Calculated properties

Formula, Space group, Case, Theory, Remark, Result
wolframite-type scandium tantalate(0 1 0) surface, -, 17.0 Å slab, B3LYP, -, electron affinity (EA) 2.2 eV
GaAl5P6, Pm, "As substituting for P (site 6 of 6), 1 in 12", HSE06@PBE, -, calculated maximum bandgap in the neighbourhood of the Fermi energy 2.208 eV; calculated occupied-unoccupied gap 2.208 eV
bismuth bromide, C2/m, "free-standing 2D crystal, number of layers: 1", PBEsol+D3(BJ), -, E_vac − E_VBM 7.2 eV
Ga4Te2SeS, Pm, "free-standing 2D crystal, number of layers: 1", DFT (PBE), doubtful, E_vac − E_VBM 5.5 eV
CoCu, P4/mmm, -, RPBE, -, volume per atom 12 Å^3/atom
barium antimonate, P-31m, "yttrium dopant on a barium site, sublattice concentration 1/6", DFT (PBE), -, ΔE_sub 0.8 eV
CuPt-ordered GaAlAs2(11-20) surface, -, 4.0 Å slab, HSE06@PBE, -, calculated electronic band gap 2.4 eV
Mg3ZnO4, R-3m, "neutral magnesium vacancy (site 1 of 2), 32-site supercell", DFT-LDA, -, average outward breathing displacement of the defect's nearest neighbours 0.109 Å; largest host-atom relaxation distance 0.109 Å
TaNbSb2(1 0 0) surface, Imm2, 3.7 Å slab, DFT (PBEsol), -, surface energy σ 1.5 J/m²
Be2ZnCdO4, Pm, -, DFT-LDA, -, electron band mass 0.33 m_0
Zr2AlC MAX phase(11-20) surface, P6_3/mmc, 4.9 Å slab, DFT (PBEsol), -, surface energy σ 2.2 J/m²
MnFe(1 0 1) surface, P4/mmm, 11.9 Å slab, DFT (PBEsol), doubtful, electronic DOS in a window of about ±0.2 eV centered on the Fermi energy 1.345 states/eV per atom
NiCo2Si6(11-20) surface, P-3m1, 7.5 Å slab, SevenNet-l3i5 (machine-learned potential), -, surface energy σ 1.5 J/m²
VCoSi(1 1 0) surface, F-43m, 15.3 Å slab, DFT-LDA, doubtful: it includes the strain energy of another functional's geometry, surface energy σ 3.1 J/m²
alpha-germanium(1 1 1) surface, -, "hydrogen-terminated film, 9.8 Å thick", DFT (PBEsol), -, E_vac − E_VBM 4.5 eV
rock-salt zirconium carbide, Fm-3m, -, rev-vdW-DF2, -, electronic DOS in a window of about ±0.4 eV centered on the Fermi energy 0.163 states/eV per atom
CoSbS, P213, "(001) surface, 5.8 Å film", DFT-LDA, doubtful: it includes the strain energy of another functional's geometry, surface energy σ 1.2 J/m²
Al3As2P, I-4m2, -, HSE06@PBE, -, calculated electronic band gap 2.1 eV
Li3AgCl3Br(1 0 0) surface, I4mm, 7.8 Å slab, DFT (PBE), -, ⟨d_NN⟩ 2.470 Å; film thickness (nucleus to nucleus) 5.298 Å; closest atom–atom distance 2.327 Å
MgZnO2, P3m1, "Ga substituting for Zn (site 3 of 3), 16.7% Ga", DFT (PBEsol), -, "lattice parameter along the a axis 3.287 Å; unit-cell edge length c 15.40 Å; ⟨d_NN⟩ (dopant site, 4-fold coordination) 1.975 Å; per-atom volume change ΔV/V_0 1.267 %"
LaLu2YO6, Pm, -, DFT-LDA, doubtful, electron band mass 0.67 m_0
BiPd(11-20) surface, P6_3/mmc, 6.5 Å slab, DFT (PBE), -, electronic DOS in a window of about ±0.2 eV centered on the Fermi energy 0.824 states/eV per atom
zinc silicon phosphide(11-20) surface, R3m, 3.8 Å slab, DFT (PBEsol), -, E_vac − E_VBM 5.9 eV
InGa2PSb2(11-20) surface, P3m1, 4.3 Å slab, DFT (PBE), -, surface energy σ 0.3 J/m²